Simulation summary

HSE12s predicts that the Ti-W-Al-Cu compound TiW5AlCu (Pmm2, orthorhombic) has a computed band gap of 0.00 eV.
HSE06 gives the (100) surface plane of Ti-Ir-Ga compound TiIr2Ga (I4/mmm, tetragonal) (4.1 Å thick film) (remark: doubtful: it includes the strain energy of another functional's geometry) a surface energy of 2.57 J/m2.
HSE06 gives a neutral Te-on-Se antisite defect in BaTeSe2 (C2/c, monoclinic) (32-atom host supercell) a computed widest gap near the Fermi level of 0.847 eV and a computed gap between filled and empty levels of 0.847 eV.
LDA predicts that ordered Ba0.5Sr0.5Ca2PSb (I4mm, tetragonal) has a volume of 34.2 Å³/atom.